Computed values

At the LAK on r2SCAN geometries level, an In atom (neighbours O at 2.08, 2.17, 2.18, 2.19 and 2.22 Å; nearest metal Zn at 2.92 Å; 2.35 Å from the defect) at an O vacancy (charge +1; the missing O was bonded to 2 In, 1 Ga and 1 Zn; nearest metals Ga at 1.7 Å, In at 2.4 Å, Zn at 2.6 Å, In at 2.8 Å and Zn at 3.2 Å) in amorphous InGaZnO4 (remark: not checked against measurements; a learned potential made the glass; the isotropic part lacks core polarization; this form is never the stable one in HSE06) shows a Fermi contact term for ¹¹⁵In of 396 MHz, a smallest-magnitude principal value of the ¹¹⁵In hyperfine tensor of 374 MHz, a principal value of A(¹¹⁵In) with the second-largest magnitude of 376 MHz and a ¹¹⁵In HFCC (largest-magnitude principal component) of 439 MHz.

According to HSE06, the N_i–O_i pair in Si (charge 0, spin 1/2, about Cs symmetry, nucleus: Si with 4 Si at 2.37 to 2.43 Å, 3.3 Å from the atom with the most spin) (remark: this charge is never the stable one) has a net unpaired spin inside the atomic Voronoi polyhedron of 0.043 electrons, a l = 0 projected spin population in the atom's PAW sphere of 0.006 electrons, a spin-up minus spin-down p occupation in the atom's PAW sphere of -0.004 electrons and an integrated d spin density inside the atomic PAW sphere of 0.007 electrons.

According to scalar-relativistic MP2, the isolated neutral La–Bi diatomic system (most stable electronic state found, E = 0 for the dissociated atoms) (remark: not checked against measurements) has a two-body interaction energy at 1 Å separation of 399.5 eV and a two-body interaction energy at 1.1 Å separation of 263.2 eV.

According to HSE06-D3(BJ)//r2SCAN+rVV10, the reaction N-H* + HfI4 → N-HfI3* + HI on amorphous Si3N4 with 4.3 NH2 and 4.3 NH per 100 Å² of surface (simulation cell cross-section 1.16 nm²) (remark: not checked against measurements; its edge-sharing tetrahedra may be unusually reactive; one patch of a glass that a learned potential made; other bonds change too; the slab has a lower form) has a ΔE_rxn (separated reactants → separated products) of -1.37 eV.

According to PBE0-D3(BJ)//ωB97X-D3(BJ), the gas-phase reaction H2O + Si(OCH3)(OSiH3)3 → Si(OH)(OSiH3)3 + CH3OH (second reactant: a molecular model of a methoxy group; surface modeled: silica) (remark: not checked against measurements) has a ΔH‡(298 K) relative to separated reactants on the singlet surface of 274.1 kJ/mol.

At the GGA-PBEsol level, the Σ9 (114)[1-10] symmetric tilt grain boundary in bcc Fe (remark: the same calculation in r2SCAN missed its lab check) shows a grain boundary energy of 1.666 J m⁻².

According to harmonic transition-state theory on r2SCAN+rVV10//rev-vdW-DF2, the elementary step CCC* → C2* + C* on the Ru/Si-terminated (110) surface of RuSi in the CsCl structure (remark: the same calculation in rev-vdW-DF2 missed its lab check on barriers; the barrier may be too low, as DFT didn't follow the whole path) has a log10(kf/s⁻¹) at 200 °C of -6.4, a log10(kf/s⁻¹) at 300 °C of -2.9, a log10(kf/s⁻¹) at 400 °C of -0.5 and a lg(k_rev/s⁻¹) at 300 °C, site-normalised, unit coverages of -0.5.

According to r2SCAN+rVV10, ZnEt2 adsorbed on Mo(110), with half a layer of O in threefold hollows (2×1) (coverage 0.89 per nm², reacted: split into ZnC2H5 (on Mo) and C2H5 (on Mo), 1 Zn-C bond opened) (remark: not checked against measurements; other products may be lower) has an E_ads for reactive adsorption from the gas phase (negative if exothermic) of -1.91 eV.

According to r2SCAN+rVV10, the band of the O-H stretch of hydrogen-bonded OH bonded to Si (the 2nd highest in wavenumber of 3 such; one mode per cell) at the reacting site before the step O-H* + SiMe3Cl → O-SiMe3* + HCl on a-SiO2 (4.1 OH/nm²) (supercell cross-section 1.5 nm²) (remark: such values missed their lab check in r2SCAN+rVV10; one small patch, and a learned potential made the glass) has a harmonic frequency of 3609 cm^-1 and a harmonic frequency of the deuterated isotopologue (D replacing H) of 2627 cm^-1.

According to optB88-vdW//rev-vdW-DF2, the reaction NH3* + I* → NH2* + HI* on Al/Rh-terminated RhAl(110) (remark: the same calculation in rev-vdW-DF2 missed its lab check) has a reaction barrier referenced to the separately adsorbed reactants of 1.72 eV.

According to rev-vdW-DF2//r2SCAN+rVV10, the reaction CH3* → CH2* + H* (decomposition of an adsorbed fragment; the group's H moves to a surface Si atom that is two bonds from its site) at two neighbouring atoms of a step's edge (Si-CH3 and bare Si) on otherwise H-covered 4H-SiC(000-1) with bilayer steps (2.62 nm² cell) (remark: not checked against measurements) has a reaction energy, E(products) − E(reactants) of 0.58 eV.

At the transition-state theory with Eckart tunneling on ωB97M-V//ωB97X-D3(BJ) level, the gas-phase oxidative addition CoCp(CO) + NH3 → CoH(NH2)Cp(CO) (remark: this method missed its lab check on rates; needs a change of spin, so may be far slower; may be far slower at low pressure) shows a log10(k∞/k_coll) at 100 °C on the singlet surface of -20.2, a log10(k∞/k_coll) at 200 °C on the singlet surface of -17.0, a log10(k∞/k_coll) at 300 °C on the singlet surface of -14.9 and a log10(k∞/k_coll) at 400 °C on the singlet surface of -13.5.

According to transition-state theory on optB88-vdW//r2SCAN+rVV10, the reaction HfCp(NMe2)3 → C11H22HfN3* + H* (by C-H scission; HfCp(NMe2)3 = (cyclopentadienyl)tris(dimethylamido)hafnium) at a full inhibitor layer of trimethoxy(propyl)silane (bound by Si(nPr)(OMe)3 → SiC6H15O3* + ½ H2; 1.9 per nm²), less one molecule per cell, on bare Ru(0001) (1.57 nm² cell, gas at 10 Pa) (remark: not checked against measurements; assumes that the H is carried off; with estimated vibrations) has a log10 of the net turnover frequency in s⁻¹ at 150 °C, neglecting competing reactions of 4.1, a log10 of the net turnover frequency in s⁻¹ at 250 °C, neglecting competing reactions of 4.1 and a log10 of the net turnover frequency in s⁻¹ at 350 °C, neglecting competing reactions of 3.6.

According to r2SCAN + defect scattering theory, B on Si's site in VSi2 (P6222) (remark: not checked against measurements; only the initial slope, as a whole at.% may add far less) has an average residual resistivity per at.% over crystal directions, dilute limit of 9.11 μΩ cm per at.%, a specific residual resistivity along the a axis (dilute limit) of 11.6 μΩ cm per at.% and a residual resistivity increase per at.% of defects along [001], dilute limit of 4.22 μΩ cm per at.%.

According to LDA, polar orthorhombic ZrO2 (space group Pca2₁) (-3% biaxial strain relative to the polar phase's (001) plane, lowest-energy orientation for this phase) (remark: not checked against measurements) has a minimum pseudocubic lattice parameter of 4.866 Å, an intermediate pseudo-cubic cell parameter of 5.057 Å and a long-axis lattice parameter of the pseudocubic cell of 5.272 Å.

At the scalar-relativistic Hartree-Fock level, the isolated neutral S–Cs diatomic system (most stable electronic state found, E = 0 for the dissociated atoms) (remark: not checked against measurements) shows a two-body interaction energy at 0.6 Å separation of 941.0 eV, a two-body interaction energy at 0.7 Å separation of 572.2 eV, a two-body interaction energy at 0.8 Å separation of 369.2 eV, a two-body interaction energy at 0.9 Å separation of 251.1 eV, a two-body interaction energy at 1 Å separation of 174.6 eV and a two-body interaction energy at 1.1 Å separation of 121.9 eV.